{"compound": "CaZnSbF", "space_group": "P4/nmm", "system": "(102) surface, ending in ZnF over Sb, from the bulk band edges", "method": "r²SCAN", "electron affinity [eV]": 3.2}